DFT results

crystal; symmetry; system; theory; result
FePtNi; I4mm; +2.4% biaxial strain in the (110) plane; AM05; "density of states within about 0.2 eV of the Fermi energy 0.828 states/eV per atom; average band velocity magnitude at E_F 3.936 10⁵ m/s; spin polarization P close to the Fermi level -50.72 %; largest atomic spin magnetic moment 2.885 Bohr magnetons"
Li2AgIn; No. 216; -; r2SCAN+rVV10; "density of states within about 0.2 eV of the Fermi energy 0.305 states/eV per atom; average band velocity magnitude at E_F 10.91 10⁵ m/s"
Fe2Co3Ge; No. 164; -; hybrid DFT (HSE06); "density of states within about 0.2 eV of the Fermi energy 0.115 states/eV per atom; spin polarization P close to the Fermi level 98.64 %; Hill-averaged shear modulus G_H 108.2 GPa; VRH Young's modulus 272.9 GPa; C11 354.2 GPa; C12 115.1 GPa"
TiVC; Cm; -; hybrid DFT (HSE06); density of states within about 0.2 eV of the Fermi energy 0.499 states/eV per atom
orthorhombic NiGe; Pnma; +1.6% biaxial strain in the (010) plane, other dimensions held; hybrid DFT (HSE06); "density of states within about 0.2 eV of the Fermi energy 0.201 states/eV per atom; strain energy per atom 6.742 meV per atom; average in-plane normal stress (+ tensile, − compressive) 4.863 GPa"
ScCo2In; No. 225; -; DFT-PBEsol; "density of states within about 0.2 eV of the Fermi energy 0.417 states/eV per atom; average band velocity magnitude at E_F 2.866 10⁵ m/s; Hill-averaged shear modulus G_H 82.59 GPa; VRH Young's modulus 209.4 GPa; C11 239.7 GPa; C12 105.9 GPa"
MgCu2SnTe4; No. 111; -; LAK; density of states within about 0.2 eV of the Fermi energy 0.105 states/eV per atom
YNb2Ge2; No. 139; -; WC; density of states within about 0.2 eV of the Fermi energy 0.316 states/eV per atom
Hf3CN2; No. 189; -; DFT-PBEsol; "density of states within about 0.2 eV of the Fermi energy 0.680 states/eV per atom; Hill-averaged shear modulus G_H 110.4 GPa; VRH Young's modulus 287.1 GPa; C11 446.1 GPa; C12 145.0 GPa; C13 84.34 GPa"
SrCu4Ag; No. 216; -; DFT-PBEsol; "density of states within about 0.2 eV of the Fermi energy 0.583 states/eV per atom; Hill-averaged shear modulus G_H 27.84 GPa; VRH Young's modulus 75.92 GPa; C11 128.5 GPa; C12 74.75 GPa; C44 28.49 GPa"
AgGaSn2; No. 123; -; optPBE-vdW; "density of states within about 0.2 eV of the Fermi energy 0.413 states/eV per atom; average band velocity magnitude at E_F 8.792 10⁵ m/s; Hill-averaged shear modulus G_H 10.26 GPa; VRH Young's modulus 28.62 GPa; C11 58.33 GPa; C12 41.56 GPa"
RhIn2; No. 123; -; AM05; "density of states within about 0.2 eV of the Fermi energy 0.483 states/eV per atom; average band velocity magnitude at E_F 7.193 10⁵ m/s"